First-principles data

compound & symmetry & case & functional & ¹⁴N quadrupole coupling constant e²qQ/h [MHz] & spin density integrated over the atom's Voronoi cell [electrons] \\
\hline
AlN & - & nearest-neighbor Ga(Al)–V(Al) pair, charge -2, spin 1/2, about Cs symmetry, nucleus: N with 3 Al at 1.79 to 1.80 Å, 3.49 Å from the atom with the most spin & r2SCAN on HSE06 geometries & -0.33 & 0.029 \\
wurtzite GaN & P63mc & Mn on Ga's site next to O on N's site, charge 0, spin 5/2, about Cs symmetry, nucleus: N with 3 Ga at 1.90 to 1.92 Å and 1 Mn at 2.05 Å, 2.05 Å from the atom with the most spin, mean of 3 alike & r2SCAN on HSE06 geometries & -1.37 & 0.077 \\
BN & F-43m, cubic & nearest-neighbor C(B)–C(B) pair, charge +1, spin 1/2, about Cs symmetry, nucleus: N with 1 C at 1.45 Å and 3 B at 1.57 to 1.60 Å, 1.45 Å from the atom with the most spin & r2SCAN on HSE06 geometries & 2.48 & 0.006 \\